Simulation summary

## La₂PtSi₃ (Imm2)
r2SCAN results
average DOS within approximately ±0.2 eV of the Fermi level: 0.390 states/eV per atom

## FeS (P4/nmm), +1% uniaxial strain along [100]
HISS results
average DOS within approximately ±0.2 eV of the Fermi level: 0.298 states/eV per atom
mean Fermi velocity ⟨vF⟩: 4.816 10⁵ m/s

## BAl₃PSb₃ (R3m)
HSE06 results
average DOS within approximately ±0.2 eV of the Fermi level: 0.060 states/eV per atom

## Y₃PtAl₃Si₂ (P6̄2m)
HSE06 results
average DOS within approximately ±0.2 eV of the Fermi level: 0.327 states/eV per atom
shear modulus (VRH average): 70.67 GPa
aggregate Young's modulus Y (VRH): 173.4 GPa
elastic stiffness c11: 169.7 GPa
elastic stiffness c12: 70.77 GPa
elastic stiffness c13: 66.02 GPa

## Cu₂Al₇ (P3̄1m)
HSE06 results
remark: doubtful
average DOS within approximately ±0.2 eV of the Fermi level: 0.263 states/eV per atom

## ordered Ge₀.₁Sn₀.₉ (R3m), (0001) biaxial strain, ε = +1.5%
LDA results
average DOS within approximately ±0.2 eV of the Fermi level: 0.056 states/eV per atom
strain energy: 4.608 meV/atom
mean in-plane stress σ∥ (positive = tensile): 1.475 GPa

## Co₂NiAl₃ (C2/m), (001) biaxial strain, ε = -3%
PBEsol results
average DOS within approximately ±0.2 eV of the Fermi level: 0.418 states/eV per atom
strain energy: 19.08 meV/atom
mean in-plane stress σ∥ (positive = tensile): -8.900 GPa

## MgCo₂P₂ (I4/mmm)
vdW-DF3-opt2 results
average DOS within approximately ±0.2 eV of the Fermi level: 0.532 states/eV per atom

## Hf₂ZrCN (R3m)
PBEsol results
average DOS within approximately ±0.2 eV of the Fermi level: 0.665 states/eV per atom
intraband plasma frequency ωp (isotropic average): 3.048 eV
free-carrier plasma energy in the ab plane: 3.272 eV
ωp ∥ c: 2.542 eV
bulk resistivity × MFP, directional mean: 13.71 10⁻¹⁶ Ω m²
ρ0λ within the basal plane: 12.18 10⁻¹⁶ Ω m²

## ScIrPtSn (I4̄m2)
rev-vdW-DF2 results
average DOS within approximately ±0.2 eV of the Fermi level: 0.292 states/eV per atom
mean Fermi velocity ⟨vF⟩: 3.159 10⁵ m/s

## ZnAl₃ (Cmmm)
PBEsol+D3(BJ) results
average DOS within approximately ±0.2 eV of the Fermi level: 0.321 states/eV per atom
mean Fermi velocity ⟨vF⟩: 12.11 10⁵ m/s

## Pd₂CuSn₄ (R3̄m)
WC results
average DOS within approximately ±0.2 eV of the Fermi level: 0.377 states/eV per atom